Simulation summary

Pt12Cr3Mn (Im-3m) by WC (remark: doubtful: it includes the strain energy of another functional's geometry) -> E_f -0.27 eV atom⁻¹
TiMnFe2Ir2Al2 (Fmm2) by DFT (PBEsol) -> net magnetic moment μ 0.38 Bohr magnetons per atom
WAs (Pnma), +2% biaxial strain in the (001) plane by DFT (r2SCAN) -> electronic DOS in a window of about ±0.2 eV centered on the Fermi energy 0.419 states/eV per atom, E_strained − E_unstrained 9.184 meV/atom, direction-averaged in-plane stress σ_ip (positive for tension) 4.226 GPa
C20H28Br2O4 (P21/c) by HSE06+D3 -> minimum distance from Br to its nearest neighbors 1.885 Å, longest Br bond length in the first coordination shell 1.885 Å